Calculated properties

We ran HSE06 on Zr2NiIr3 (R-3m) (remark: doubtful: it includes the strain energy of another functional's geometry) and found that its mixing energy relative to ZrNi2 and ZrIr2 in the Fd-3m structure is -91.07 meV/atom. When ZrNiIr (Imma) is calculated with HSE06 (remark: doubtful: it includes the strain energy of another functional's geometry), the mixing energy relative to ZrNi2 and ZrIr2 in the Fd-3m structure is -125.2 meV/atom. We ran mBEEF on Zr2Ni3Ir (R-3m) (remark: doubtful: the cell and its end members may not have kept one structure) and found that its mixing energy relative to ZrNi2 and ZrIr2 in the Fd-3m structure is -79.84 meV/atom.